Computed values

- TiCo4Pt (#216), (111) biaxial strain, ε_∥ = -1.5%, ε_⊥ = 0: OFR2 (remark: doubtful) net magnetization 0.92 μB per atom
- FeCo3 (#187): GGA-PBEsol net magnetization 1.72 μB per atom
- SrFe2ZrO6 (#123): WC net magnetization 0.46 μB per atom
- SrRuTeO6 (#163): r²SCAN net magnetization 0.22 μB per atom
- MnCoBi3 (Cmmm): r²SCAN net magnetization 0.94 μB per atom
- Cs2MnF2Cl4 (I4/mmm): r²SCAN net magnetization 0.33 μB per atom
- PtNO2F6 (#65), uniaxial strain ε = -0.8% along [010]: DFT-LDA net magnetization 0.10 μB per atom
- Ti2FeF9 (#164): r²SCAN net magnetization 0.42 μB per atom
- IrCo4Ni2 (#160), (0001) biaxial strain, ε_∥ = -3%, ε_⊥ = 0: r²SCAN net magnetization 1.28 μB per atom
- Ti2FePd9 (P4/mmm): GGA-PBEsol net magnetization 0.37 μB per atom
- NpPd2Si2 (#139): HSE (remark: not the ground state) net magnetization 0.86 μB per atom
- DyRu2BP (Cmcm): r²SCAN net magnetization 0.98 μB per atom
- Ba4TiRuO8 (Cmmm), -1.5% uniaxial strain along [010], other dimensions held: DFT-LDA net magnetization 0.14 μB per atom
- ScFeC2 (#38), (001) biaxial strain, ε_∥ = +1.6%, ε_⊥ = 0: HISS net magnetization 0.47 μB per atom
- Na2LiFeH6 (P-3m1), spins parallel: vdW-DF-cx net magnetization 0.10 μB per atom
- MnFe5Ga4 (P4/mmm): GGA-PBEsol net magnetization 0.44 μB per atom